First-principles data

With GGA-PBEsol, we obtain for CuCaBaGe [R3m] a N(E) within ~0.2 eV of E<sub>F</sub> of 0.869 states/eV per atom, an average v<sub>F</sub> of 2.653 10⁵ m/s, a polycrystalline shear modulus in the Voigt-Reuss-Hill approximation of 9.72 GPa, an E<sub>VRH</sub> of 25.27 GPa, a C<sub>11</sub> of 58.06 GPa and a C<sub>12</sub> of 9.03 GPa.
With LDA, we obtain for GaNb<sub>2</sub>Ta [P4/mmm] a N(E) within ~0.2 eV of E<sub>F</sub> of 0.557 states/eV per atom and an average v<sub>F</sub> of 3.612 10⁵ m/s.
Calculations on W<sub>4</sub>ZrHf [F-43m] with HSE yield a N(E) within ~0.2 eV of E<sub>F</sub> of 0.278 states/eV per atom.
Calculations on 1T-PdSe2 [P-3m1] (+2% uniaxial strain along [0001]) with OFR2 yield a N(E) within ~0.2 eV of E<sub>F</sub> of 0.403 states/eV per atom, an average v<sub>F</sub> of 5.103 10⁵ m/s, a strain energy of 0.848 meV atom⁻¹ and a uniaxial tensile stress (negative in compression) of 0.855 GPa.